[HSE06 hybrid DFT] c-indium sesquioxide, substitutional calcium impurity at the indium site, charge 0, spin 1/2, on the In site with 6 O at a mean 2.18 Å, about C1 symmetry, nucleus: In with 6 O at 2.13 to 2.20 Å, 2.16 Å from the atom with the most spin (remark: a lower, rearranged state exists): e²Qq/h of ¹¹⁵In = -83.2 MHz, EFG asymmetry parameter η = 0.48, Voronoi atomic spin population ρ = -0.009 electrons, PAW-sphere s spin population of the atom = -0.006 electrons, p-projected spin magnetization within the atom's PAW sphere = -0.007 electrons